Calculated properties

compound; symmetry; method; result
Ta3Cr8Al; P3m1; r²SCAN; "n(Ta 5d) per atom summed over filled states 3.9; barycentre of the filled part of the Ta 5d band referenced to the Fermi energy -2.31 eV; n(Cr 3d) per atom summed over filled states 5.2; barycentre of the filled part of the Cr 3d band referenced to the Fermi energy -1.98 eV; n(Al 3p) per atom summed over filled states 2.4; barycentre of the filled part of the Al 3p band referenced to the Fermi energy -3.28 eV"
chalcopyrite beryllium silicon nitride; -; r²SCAN; "effective mass of holes in the a–b plane 1.1 m_e; c-axis hole mass mh,c 1.1 m_e"